ZnAg5As in P4/mmm
functional: PET-OMat-S (machine-learned potential)
volume: 18.8 Å^3/atom